Within r²SCAN+U shifted to the HSE06 gap, SrMg$_{14}$CoO$_{16}$ in Pmmm is found to have an index of refraction along a at a wavelength of 589 nm of 1.76, a refractive index n along [010] at λ = 589 nm of 1.75 and a n (E ∥ c, λ = 589 nm) of 1.74.
Cs4Au2HBr in P2/m was studied in r²SCAN+rVV10 shifted to the HSE06 gap, where its refractive index n for 589 nm light polarised at 6° to the c axis equals 1.98, its refractive index n along [010] at λ = 589 nm equals 1.99 and its refractive index n for 589 nm light polarised nearly normal to the b–c plane equals 2.00.
RuPb₂F₈ in C2/m was studied in r²SCAN shifted to the HSE06 gap, where its refractive index n for 589 nm light polarised at 46° to the c axis equals 1.74, its refractive index n along [010] at λ = 589 nm equals 1.75 and its refractive index at 589 nm for light polarized at 26° to a equals 1.80.
Within r²SCAN shifted to the HSE06 gap, PtP2O7 in P-1 is found to have a refractive index n at 48° from [010] (λ = 589 nm) of 1.86, a refractive index n for 589 nm light polarised at 18° to the c axis of 1.96 and a refractive index at 589 nm for light polarized at 31° to a of 2.00.
Fr$_2$NiO$_2$ in I4/mmm was studied in r²SCAN+U+rVV10 shifted to the HSE06 gap, where its refractive index at 589 nm (E ⊥ c) equals 1.79 and its n (E ∥ c, λ = 589 nm) equals 2.04.
Within r²SCAN+rVV10 shifted to the HSE06 gap, KPb$_2$NpBr$_8$ in P2/m is found to have a refractive index n for 589 nm light polarised at 25° to the c axis of 1.96, a refractive index n along [010] at λ = 589 nm of 2.00 and a refractive index at 589 nm for light polarized at 26° to a of 2.02.
SnH$_2$I$_2$ in C2/m was studied in r²SCAN+rVV10 shifted to the HSE06 gap, where its refractive index n for 589 nm light polarised at 47° to the c axis equals 2.23, its refractive index n along [010] at λ = 589 nm equals 2.35 and its refractive index at 589 nm for light polarized at 25° to a equals 2.53.
Within r²SCAN shifted to the HSE06 gap, Ba$_3$B$_6$O$_{11}$F$_2$ in P2$_1$ is found to have a refractive index n for 589 nm light polarised at 25° to the c axis of 1.63, a refractive index n along [010] at λ = 589 nm of 1.67 and a refractive index at 589 nm for light polarized at 37° to a of 1.67.
Within r²SCAN shifted to the HSE06 gap, GaNbO4 in I41md is found to have a refractive index at 589 nm (E ⊥ c) of 2.24 and a n (E ∥ c, λ = 589 nm) of 2.34.
Within r²SCAN+rVV10 shifted to the HSE06 gap, In$_4$AsP$_3$ in Amm2 is found to have an index of refraction along a at a wavelength of 589 nm of 3.51, a refractive index n along [010] at λ = 589 nm of 3.50 and a n (E ∥ c, λ = 589 nm) of 3.50.
Sr$_2$AgP in R$\bar{3}$m was studied in r²SCAN+rVV10 shifted to the HSE06 gap, where its refractive index at 589 nm (E ⊥ c) equals 4.05 and its n (E ∥ c, λ = 589 nm) equals 3.94.
TlHF$_2$ in I4/mcm was studied in r²SCAN shifted to the HSE06 gap, where its refractive index at 589 nm (E ⊥ c) equals 1.78 and its n (E ∥ c, λ = 589 nm) equals 1.82.
BaBiAlO$_4$ in P2$_1$/m was studied in r²SCAN shifted to the HSE06 gap, where its refractive index n along [010] at λ = 589 nm equals 1.93, its refractive index at 589 nm for light polarized at 29° to a equals 1.94 and its refractive index n for 589 nm light polarised at 54° to the c axis equals 1.98.
Within r²SCAN+rVV10 shifted to the HSE06 gap, Cs$_2$RbNpCl$_6$ in P2$_1$/c is found to have a refractive index at 589 nm for light polarized at 13° to a of 1.61, a refractive index n for 589 nm light polarised at 47° to the c axis of 1.62 and a refractive index n along [010] at λ = 589 nm of 1.63.
C26H24Cl6Ga2P2 in P-1 was studied in r²SCAN+rVV10 shifted to the HSE06 gap, where its refractive index at 589 nm for light polarized at 30° to a equals 1.74, its refractive index n at 49° from [010] (λ = 589 nm) equals 1.82 and its refractive index n at 45° from [010] (λ = 589 nm) equals 1.93.
Within r²SCAN+rVV10 shifted to the HSE06 gap, C$_4$H$_7$N$_3$O$_2$ in P2$_1$/c is found to have a refractive index n for 589 nm light polarised at 30° to the c axis of 1.49, a refractive index at 589 nm for light polarized at 18° to a of 1.91 and a refractive index n along [010] at λ = 589 nm of 1.92.
Ra(OH)$_2$·H$_2$O in P2$_1$/m was studied in r²SCAN shifted to the HSE06 gap, where its refractive index at 589 nm for light polarized at 57° to a equals 1.62, its refractive index n for 589 nm light polarised at 33° to the c axis equals 1.64 and its refractive index n along [010] at λ = 589 nm equals 1.67.
pyridine iodine monochloride in P$\bar{1}$ was studied in r²SCAN+rVV10 shifted to the HSE06 gap, where its refractive index at 589 nm for light polarized at 48° to a equals 1.68, its refractive index n at 20° from [010] (λ = 589 nm) equals 2.00 and its refractive index n for 589 nm light polarised at 31° to the c axis equals 2.12.
Ba₄La₂O₁₂RuSb in C2/m was studied in r²SCAN shifted to the HSE06 gap, where its refractive index n for 589 nm light polarised at 7° to the c axis equals 2.13, its refractive index n along [010] at λ = 589 nm equals 2.13 and its refractive index n for 589 nm light polarised nearly normal to the b–c plane equals 2.16.
Mn2ZrF8 in C2/m was studied in r²SCAN+U shifted to the HSE06 gap, where its refractive index n for 589 nm light polarised at 26° to the c axis equals 1.53, its refractive index n along [010] at λ = 589 nm equals 1.55 and its refractive index at 589 nm for light polarized at 15° to a equals 1.56.
Within r²SCAN+rVV10 shifted to the HSE06 gap, PSe$_2$ in C2/m is found to have a refractive index along c* at a wavelength of 589 nm of 3.64, a refractive index n along [010] at λ = 589 nm of 5.07 and an index of refraction along a at a wavelength of 589 nm of 5.97.
Within r²SCAN shifted to the HSE06 gap, AgCuCdSiS$_4$ in I$\bar{4}$ is found to have a refractive index at 589 nm (E ⊥ c) of 2.66 and a n (E ∥ c, λ = 589 nm) of 2.62.
Within r²SCAN shifted to the HSE06 gap, Pb$_2$BiTaO$_6$ in R$\bar{3}$ is found to have a refractive index at 589 nm (E ⊥ c) of 2.61 and a n (E ∥ c, λ = 589 nm) of 2.63.
Within r²SCAN+U shifted to the HSE06 gap, CsBaCrO$_4$ in P2$_1$/m is found to have a refractive index n for 589 nm light polarised at 27° to the c axis of 1.79, a refractive index n along [010] at λ = 589 nm of 1.80 and a refractive index at 589 nm for light polarized at 12° to a of 1.83.